Calculations on Ta<sub>5</sub>Ga<sub>2</sub>C<sub>3</sub> (tantalum gallium carbide) (R-3m, no. 166) with DFT-r2SCAN yield a shear modulus of 142 GPa and a Young's modulus of 354 GPa.